Simulation summary

crystal & space group & functional & result \\
\hline
Si3GeN4 & Pm & HSE06 & calculated band-gap energy 2.43 eV \\
Al$_{3}$CoRu$_{2}$ & P4/mmm, #123 & GGA-PBEsol & electronic density of states near the Fermi level (within about 0.2 eV) 0.673 states/eV per atom; Hill shear modulus 113.9 GPa; isotropic Young's modulus in the Voigt–Reuss–Hill (VRH) scheme 289.1 GPa; C11 318.9 GPa; C12 148.3 GPa; C13 150.4 GPa \\